{"formula": "SnGeSe4", "sg": "P-42c", "xc": "PET-MAD-S 1.6 (machine-learned potential)", "isotropic shear modulus μ (Hill approximation) [GPa]": 11.52, "VRH-averaged elastic modulus E [GPa]": 29.80, "elastic constant C11 [GPa]": 36.84, "elastic constant C12 [GPa]": 8.98, "elastic constant C13 [GPa]": 24.37, "elastic constant C33 [GPa]": 38.89}
{"formula": "tetragonal Br₂PSbSr₄", "sg": "I4̄m2", "xc": "HSE06", "theoretical direct gap Eg,dir [eV]": 1.989}
{"formula": "tetragonal Ag₄Cl₅Na", "sg": "I4/mmm", "xc": "r2SCAN+D3(BJ)-ATM", "remark": "doubtful: it includes the strain energy of another functional's geometry", "ΔHf [eV atom⁻¹]": -0.96}
{"formula": "tetragonal Mg₂NiZn", "sg": "P4/mmm", "xc": "HISS", "remark": "doubtful", "average vF [10⁵ m/s]": 10.56}
{"formula": "orthorhombic AuFrS", "sg": "Cmcm", "xc": "PBEsol", "static relative permittivity": 9.4}
{"formula": "hexagonal N₂Ti₃Zn", "sg": "P6₃/mmc", "xc": "PBEsol", "elastic constant C33 [GPa]": 274.1, "elastic constant C44 [GPa]": 111.7, "Voigt-Reuss-Hill Poisson ratio ν_VRH": 0.229, "vL (polycrystal) [km/s]": 7.692, "shear sound speed (polycrystalline) [km/s]": 4.563, "Debye temperature derived from elastic moduli [K]": 663.9}
{"formula": "hexagonal C₂InV₃", "sg": "P6₃/mmc", "xc": "r2SCAN", "atomic volume [A^3/atom]": 11.8}
{"formula": "tetragonal Ag₂Au₄Y", "sg": "I4/mmm", "xc": "HSE06", "DOS near EF (about ±0.2 eV) [states/eV per atom]": 0.440}
{"formula": "rhombohedral C₇Ge₃Si₄", "sg": "R3m", "xc": "PBEsol", "theoretical direct gap Eg,dir [eV]": 3.173}
{"formula": "monoclinic P₂ScZr", "sg": "C2/m", "xc": "HSE06", "theoretical electronic band gap [eV]": 0.00}
{"formula": "tetragonal Si₂Sn", "sg": "I4₁/amd", "xc": "PET-MAD-S 1.6 (machine-learned potential)", "orientation-averaged phonon thermal conductivity at room temperature [W/m-K]": 43.84, "basal-plane (⊥ c) lattice thermal conductivity at room temperature [W/m-K]": 49.95, "c-axis component of the lattice thermal conductivity tensor at room temperature [W/m-K]": 31.64, "average lattice thermal conductivity of the isotopically pure crystal at room temperature [W/m-K]": 50.18}
{"formula": "rhombohedral AsKTe₂", "sg": "R3m", "xc": "LAK", "average electron effective mass [m_0]": 0.15}
{"formula": "GaInAl2O6", "sg": "P-3m1", "xc": "r2SCAN", "directionally averaged hole effective mass (harmonic mean) [m_0]": 1.499}
{"formula": "cubic O₃Sr₄", "sg": "P4̄3m", "xc": "r2SCAN", "remark": "doubtful: two programs disagree under PBEsol", "frequency of the highest optical mode at Γ in the computed cell [cm-1]": 359.1}
{"formula": "β-yttrium pyrosilicate", "sg": "C2/m", "case": "under biaxial strain of -1% in the (001) plane", "xc": "PBEsol", "theoretical direct gap Eg,dir [eV]": 4.931}
{"formula": "monoclinic Ag₅Ba₂BiS₃Se₃", "sg": "Cm", "xc": "rev-vdW-DF2", "remark": "doubtful: it includes the strain energy of another functional's geometry", "ΔHf [eV atom⁻¹]": -0.77}
{"formula": "tetragonal AgIn₃Sb₂Te₂", "sg": "P4̄m2", "case": "under biaxial strain of +1% in the (001) plane", "xc": "GAM", "strain energy [meV atom⁻¹]": 0.893, "mean in-plane normal stress in the tension-positive convention [GPa]": 0.410}
{"formula": "monoclinic InK₂LuO₄", "sg": "P2/m", "xc": "PBEsol", "remark": "doubtful", "directionally averaged hole effective mass (harmonic mean) [m_0]": 1.542}
{"formula": "ZrSSe", "sg": "P-3m1", "case": "on the lattice of PtSSe", "xc": "LDA", "remark": "doubtful: it relaxed to a cell whose proportions differ from the given one's by over 8%", "DOS near EF (about ±0.2 eV) [states/eV per atom]": 0.211}
{"formula": "NaLiMgS2", "sg": "P3m1", "xc": "PBEsol+D3(BJ)", "atomic volume [A^3/atom]": 18.3}
{"formula": "CaZnIn5", "sg": "P4/mmm", "xc": "r2SCAN", "ΔHf [eV atom⁻¹]": -0.22}
{"formula": "Rb2NaRhI4Br2", "sg": "C2/m", "xc": "DD-r2SCANH", "theoretical direct gap Eg,dir [eV]": 3.483}
{"formula": "InAlPAs", "sg": "P-4m2", "xc": "DSH", "theoretical direct gap Eg,dir [eV]": 2.072}
{"formula": "hexagonal AlGa₃Sr₂", "sg": "P6̄m2", "xc": "PBEsol", "ΔHf [eV atom⁻¹]": -0.45}